DFT results

clean (111) surface of platinum, surface Pt atom (bonded to 9 Pt, and to Al of the adsorbate; 0.1 Å above the adsorbate-free surface's top heavy atom; one of 2 alike) beside the adsorbed product of the step AlMe2(OiPr) → AlMe(OiPr)* + Me*, coverage = 0.94/nm2
functional: r2SCAN+rVV10
remark: the program warned about the relaxation's electronic state; the product may have lower forms
lower end of the Pt–Pt bond-length range: 2.75 angstrom
d_max(Pt–Pt): 2.84 angstrom
Pt(surface)-Al(adsorbate) bond distance: 2.47 angstrom